cubic ZrCa6O8 [Fm-3m]
functional: r²SCAN
lattice thermal conductivity κa at 300 K from r2SCAN BTE calculations: 7.47 W/mK
κph(300 K) parallel to b from the Peierls–Boltzmann equation at the r²SCAN level: 7.47 W/mK
lattice thermal conductivity along the c axis at 300 K (BTE, r2SCAN): 7.47 W/mK
phonon MFP at 50% of cumulative κL at 300 K from the Boltzmann transport equation with r2SCAN: 62.6 nm
Tr(κL)/3 of the isotopically pure material at 300 K (BTE, r2SCAN functional): 7.55 W/mK
r2SCAN BTE 4ph share of heat-carrying phonon scattering at T = 300 K: 4.5 %

rhombohedral Bi3YO6 [R-3], (11-20) facet
functional: r²SCAN
E_vac − E_VBM: 4.98 eV

tetragonal Ga2Y4O [I4/mmm], temperature: 300
functional: Boltzmann equation in r2SCAN
average frequency-normalised phonon linewidth at 300 K (Boltzmann transport, r2SCAN): 22.66 %

Pb3GeS4 [I4/mmm]
functional: r2SCAN+rVV10
E_f: -0.50 eV/atom